DFT results

Within SCAN+rVV10, a V_Rb^0 center in KO6RbU2 (space group Fm-3m, no. 225) (40-atom supercell, elemental reference states) (remark: doubtful: it includes the strain energy of another functional's geometry) is found to have a formation energy of 3.07 eV. Within DFT-HSE06, the (110) surface plane of HgSSeZn (space group P2221, no. 17) (4.1 Å slab) is found to have an electron affinity of 3.60 eV.